DFT results

formula & symmetry & system & method & remark & result & observed \\
\hline
Sc$_2$Se$_3$ & - & sheet & WC & - & ionisation energy 6.31 eV & - \\
TaCoNiSi$_3$ & R3m, #160 & - & PBEsol & - & formation energy per atom -0.51 eV per atom & - \\
K2AlRhSeS3 & Cm & 1 + 1 superlattice & PET-OMAD-S+D3(BJ) (machine-learned potential) & - & average volume per atom 19.8 A^3/atom & - \\
Ca$_2$Mg$_4$Se$_3$S$_3$ & P2/m, #10 & SL with (m, n) = (1, 1) & PBEsol & doubtful & conduction-band effective mass 0.44 m_e & - \\
BSe & - & sheet, bilayer, 180° twist, Se on top of Se & rVV10 & - & ionisation energy 5.68 eV & - \\
rutile VO$_2$ & - & - & LAK & doubtful: it includes the strain energy of another functional's geometry & formation energy per atom -2.75 eV per atom & formation enthalpy = -713 kJ/mol, or -2.46 eV/atom (tetragonal) \\
Zr$_2$TeSe & Pmc2$_1$, #26 & - & r2SCAN & - & mean density of states in a window of roughly ±0.4 eV centred on E$_F$ 0.395 states/eV per atom & - \\
HfTiI$_5$Br & Cm, #8 & SL with (m, n) = (1, 1) & TM & - & mean density of states in a window of roughly ±0.4 eV centred on E$_F$ 0.372 states/eV per atom & - \\
AgGaSe$_2$ & P$\bar{4}$m2, #115 & - & TPSS & - & formation energy per atom -0.39 eV per atom & AgGaSe2 (I-42d): formation enthalpy = -239.4 kJ/mol, or -0.6203 eV/atom (298 K, EMF) \\
Ta$_2$VRu & P4/mmm, #123 & - & PBEsol & - & mean density of states in a window of roughly ±0.4 eV centred on E$_F$ 0.596 states/eV per atom & - \\
RhLiZnGa & Pm, #6 & SL with (m, n) = (1, 1) & PET-OMAD-S (machine-learned potential) & - & formation energy per atom -0.45 eV per atom & - \\
BaCa$_2$Zn$_2$In$_2$ & R$\bar{3}$m, #166 & - & r2SCAN & - & formation energy per atom -0.42 eV per atom & - \\
CsRbZn2SbP & P3m1 & 1 + 1 superlattice & r2SCAN+D3(BJ) & doubtful: the gap is so narrow that the bands may be crossed or inverted & calculated bandgap energy 0.04 eV & - \\
TiIr$_5$ & Cmmm, #65 & - & vdW-DF & doubtful: it includes the strain energy of another functional's geometry & formation energy per atom -0.43 eV per atom & - \\
L12 TaRh$_3$ & Pm$\bar{3}$m, #221 & - & PBEsol & - & formation energy per atom -0.62 eV per atom & - \\
RuN2 & Pnnm & - & HSEsol & - & average volume per atom 8.6 A^3/atom & - \\